r²SCAN predicts that RhNb8Ta2 (space group No. 12) has an electronic DOS at the Fermi energy of 0.96 per eV per atom.

r2SCAN+rVV10 predicts that C15H18N2 (space group No. 2) has a n(C 2p) per atom summed over filled states of 2.8, a centroid of the occupied C 2p PDOS (E_VBM = 0) of -5.19 eV, a n(H 1s) per atom summed over filled states of 0.6, a centroid of the occupied H 1s PDOS (E_VBM = 0) of -5.66 eV, a n(N 2p) per atom summed over filled states of 3.7 and a centroid of the occupied N 2p PDOS (E_VBM = 0) of -4.84 eV.